rhombohedral GeP₃ (R-3m), crystal structure from r2SCAN
functional: HSE06 + Boltzmann transport with a constant mean free path
remark: the same calculation in r2SCAN missed its lab check
ordinary weak-field Hall coefficient at 295 K (negative if electron-like) (field along a): -2.26 ×10⁻¹⁰ m³/C
ordinary weak-field Hall coefficient at 295 K (negative if electron-like) (field along c): -2.28 ×10⁻¹⁰ m³/C
ordinary weak-field Hall coefficient at 295 K (negative if electron-like) (averaged over directions): -2.26 ×10⁻¹⁰ m³/C